{"formula": "a-InGaZnO₄ at a low density of 4.75 g/cm³", "case": "Zn atom (bonded to 4 O; 3.23 Å from the defect) at an O vacancy holding one H (charge +1; as H on metal; the missing O was bonded to 2 In and 1 Ga; nearest metals Ga at 1.8 Å, In at 2.3 Å, In at 2.4 Å, Ga at 3.3 Å and Zn at 3.4 Å)", "xc": "r²SCAN", "remark": "such values missed their lab check; a learned potential made the glass", "quadrupole coupling C_Q of ⁶⁷Zn [MHz]": 21.4, "field-gradient asymmetry η": 0.60}